DFT results

Within hybrid DFT (HSE06), a random alloy of Ga0.65In0.35TaO4 [P2/c] is found to have a gaps to the conduction edge at other points (near k = (0.29, 0.49, 0.35)) of 5.42 eV and a gaps to the conduction edge at other points (zone-boundary point k = (0, 0.5, 0)) of 5.59 eV.
The (0 0 1) face of monoclinic CuSiF6·4H2O [P2_1/c, No. 14] (outermost layer FH2, subsurface FO, from the bulk band edges) was studied in r2SCAN+rVV10, where its ionization potential equals 6.52 eV.
Within hybrid DFT (HSE06), the (11-20) surface of Ni2ScSbO6 [R3] (ending in O over 2 O, from the bulk band edges) is found to have an electron affinity of 3.75 eV.
Lu on Nb's site in fergusonite LuNbO4 [C2/c] was studied in r2SCAN with HSE06 band edges (remark: further charges may be stable), where its zero phonon line (electron capture at charge -1) equals 3.82 eV, its relaxation energy (electron capture at charge -1) equals 1.10 eV, its mean phonon energy (electron capture at charge -1) equals 46 meV, its lower bound on the Huang Rhys factor (electron capture at charge -1) equals 24.0, its classical barrier to nonradiative capture (electron capture at charge -1) equals 1.68 eV and its emission peak if radiative (electron capture at charge -1) equals 2.72 eV.
Within r2SCAN+rVV10 with HSE06 band edges, a lithium dopant on a strontium site in monoclinic Sr4BiI5 [C2/m, No. 12] (4i site at (0.5, 0, 0.76), under the growth conditions most favorable for the defect) (remark: further charges may be stable) is found to have a formation energy with Fermi level at valence band top (charge 0) of 0.97 eV and a formation energy with Fermi level at valence band top (charge -1) of 1.53 eV.
A vacant barium site in monoclinic BaIn2O4 [P2_1/m, No. 11] (growth conditions most conducive to defect formation) was studied in r2SCAN with HSE06 band edges, where its formation energy with Fermi level in mid gap equals 2.25 eV.
Within DFT (r2SCAN), vacancy-assisted diffusion of substitutional silver on nickel sites in fluorite-type NiSi2 (remark: In r2SCAN the search met a form with two or more host atoms on other elements' sites, 3.2 eV under the path's top) is found to have a migration barrier (in all three dimensions) of 3.76 eV and a top of the highest hop in which the guest moves of 3.52 eV.
Ge on B's site in calcite-type ScBO3 [R-3c] (in the growth that favours it most) was studied in r2SCAN with HSE06 band edges (remark: further charges may be stable), where its formation energy with Fermi level in mid gap equals 1.27 eV.